First-principles data

crystal	case	theory	remark	metastable charge-state transition level (+4/+3) referenced to the VBM [eV]	metastable charge-state transition level (+3/+2) referenced to the VBM [eV]	metastable charge-state transition level (+2/+1) referenced to the VBM [eV]	metastable charge-state transition level (+1/0) referenced to the VBM [eV]	metastable charge-state transition level (0/−1) referenced to the VBM [eV]
baddeleyite-type hafnium(IV) oxide	In-S pair (In<sub>Hf</sub>–S<sub>O</sub>)	r²SCAN	a level of In_Hf–S_O may be missing	-0.06	1.40	0.61	1.78	0.99